* Chevrel-phase Mo3Te4: DFT-LDA calculated maximum gap around the Fermi energy 0.714 eV; vs observed: band gap 0 eV (hR15, a metal, no gap)
* Pb3Bi2S6 (space group P-1), neutral S vacancy (site 7 of 7), 44-atom cell: HSE06 hybrid DFT calculated maximum gap around the Fermi energy 0.694 eV, calculated HOMO-LUMO gap 0.694 eV
* monoclinic Ga2Al10SiAs5Sb6 (space group Cm), near configuration: HSE06 hybrid DFT calculated maximum gap around the Fermi energy 0.870 eV, calculated HOMO-LUMO gap 0.000 eV
* rutile (TiO2): GW (G0W0 from r²SCAN) calculated maximum gap around the Fermi energy 3.280 eV, calculated HOMO-LUMO gap 3.280 eV; vs observed: band gap 3.0 eV (rutile, bulk)